TiPt, (110) film, around 8 Å in thickness by DFT-PBEsol → density of states within about 0.2 eV of the Fermi level 0.909 states/eV per atom
Hf4ZrC5 [I4/m, #87], (1 1 0) surface plane, 5.2 Å thick film by HSEsol → density of states within about 0.2 eV of the Fermi level 0.072 states/eV per atom
AuAgIn [I4mm] by DFT (LDA) → density of states within about 0.2 eV of the Fermi level 0.271 states/eV per atom
Mg5Y [R32, #155], (10-10) surface plane, 9.6 Å thick film by DFT-HSE06 → density of states within about 0.2 eV of the Fermi level 0.614 states/eV per atom
CaInAs [P4/nmm, #129], (1 1 0) surface plane, 11.7 Å thick film by DFT-r2SCAN → density of states within about 0.2 eV of the Fermi level 0.243 states/eV per atom
DyMoB4 [Pbam], (010) surface, 11.6 Å film by DFT-PBEsol → density of states within about 0.2 eV of the Fermi level 1.127 states/eV per atom, spin polarisation near the Fermi level -71.53 %, largest spin moment on one atom 4.814 μB
Y2PdAg [P4/mmm, #123] by HISS → density of states within about 0.2 eV of the Fermi level 0.613 states/eV per atom, mean Fermi velocity 6.221 10⁵ m/s
Ba2VO4 [I4/mmm], (001) surface, 13.3 Å film by vdW-DF-cx → density of states within about 0.2 eV of the Fermi level 0.619 states/eV per atom, spin polarisation near the Fermi level 78.52 %, largest spin moment on one atom 0.640 μB
Ni3In [I4/mmm], (100) surface, 7.5 Å film by DFT-r2SCAN → density of states within about 0.2 eV of the Fermi level 1.297 states/eV per atom
TiTa2Mo3 [P4/mmm], (110) surface, 4.5 Å film by DFT-r2SCAN → density of states within about 0.2 eV of the Fermi level 1.336 states/eV per atom
Ni4Zn [I4/m, #87], (1 1 0) surface plane, 11.8 Å thick film by DFT-PBEsol → density of states within about 0.2 eV of the Fermi level 1.428 states/eV per atom, spin polarisation near the Fermi level -61.99 %, largest spin moment on one atom 0.556 μB
FeAuZn [P4/nmm] by DFT-PBEsol → density of states within about 0.2 eV of the Fermi level 0.693 states/eV per atom, spin polarisation near the Fermi level -27.63 %, largest spin moment on one atom 2.193 μB
Nb2IrAl3, (10-10) film, about 9 Å thick, orientation given in the ordered crystal's axes, with copper in place of the outermost aluminum by DFT-HSE06 → density of states within about 0.2 eV of the Fermi level 0.362 states/eV per atom
Ti5Ru [P63/mmc, #194], (10-10) surface plane, 14.1 Å thick film by DFT-PBEsol → density of states within about 0.2 eV of the Fermi level 1.426 states/eV per atom
Sc2O, (101) film, ~12 Å thick, outermost Sc replaced by Lu by HISS+SOC → density of states within about 0.2 eV of the Fermi level 0.537 states/eV per atom
Hf2Co6B, (111) film, about 9 Å thick, orientation given in the ordered crystal's axes, with nickel in place of the outermost cobalt by DFT-HSE06 → density of states within about 0.2 eV of the Fermi level 0.160 states/eV per atom, spin polarisation near the Fermi level 34.32 %, largest spin moment on one atom 1.322 μB
Hf4Pd [I4/mmm], (110) surface, 4.5 Å film by DFT-PBEsol → density of states within about 0.2 eV of the Fermi level 1.046 states/eV per atom
orthorhombic NiGe [Pnma], (100) surface, 10.6 Å film by DFT (LDA) → density of states within about 0.2 eV of the Fermi level 0.453 states/eV per atom
Ni2As [Fm-3m, #225] by HSEsol → density of states within about 0.2 eV of the Fermi level 0.594 states/eV per atom, mean Fermi velocity 6.468 10⁵ m/s
BaRhPd2Ga4 [R-3m, #166], (11-20) surface plane, 10.6 Å thick film by vdW-DF-cx → density of states within about 0.2 eV of the Fermi level 0.614 states/eV per atom
MoCo3 [Pmmn, #59] by DFT-PBEsol → density of states within about 0.2 eV of the Fermi level 0.918 states/eV per atom, spin polarisation near the Fermi level -9.95 %, largest spin moment on one atom 0.672 μB
Mg4Co [C2/c, #15] by DFT-PBEsol → density of states within about 0.2 eV of the Fermi level 0.557 states/eV per atom, spin polarisation near the Fermi level -30.48 %, largest spin moment on one atom 1.012 μB
Ta2Mo2C3 [C2/m, #12], (0 1 0) surface plane, 7.7 Å thick film by DFT-PBEsol → density of states within about 0.2 eV of the Fermi level 0.542 states/eV per atom
VMoSi [P-62m, #189], (10-10) surface plane, 17.2 Å thick film by DFT-r2SCAN → density of states within about 0.2 eV of the Fermi level 0.608 states/eV per atom